Calculations on wurtzite AlN co-doped with Mg (8.33% of cation sites) and Hf (8.33% of cation sites) (film orientation (0001), -3% biaxial strain, single quasi-random Al$_{40}$Mg$_{4}$Hf$_{4}$N$_{48}$ supercell, mono-domain) with r2SCAN+rVV10 (remark: this method missed its lab check) yield a piezoelectric constant d33,f of a clamped film (along its normal) of 3.34 pm/V. Calculations on the cleavage of the Ge–O bond by H$_{2}$O$_{2}$ (O–O bond retained) in water for the GeCl$_{3}$-OGeH$_{3}$ cluster model of GeO$_{2}$ (3 additional explicit water molecules, 1 M etchant, associative mechanism) with PBE0-D3(BJ)/SMD//B3LYP-D4 (remark: this method missed its lab check) yield a Gibbs energy of the third intermediate relative to the separated reactants (adduct, 25 °C) of 37.9 kJ/mol, a Gibbs energy of the fourth transition state relative to the separated reactants (Ge-O forms, 25 °C) of 51.8 kJ/mol, a Gibbs energy of the fourth intermediate relative to the separated reactants (adduct, 25 °C) of 44.5 kJ/mol, a Gibbs energy of the fifth intermediate relative to the separated reactants (adduct, 25 °C) of 59.3 kJ/mol, a Gibbs energy of the sixth intermediate relative to the separated reactants (adduct, 25 °C) of 39.7 kJ/mol and a Gibbs energy of the seventh transition state relative to the separated reactants (Ge-O breaks, 25 °C) of 58.4 kJ/mol.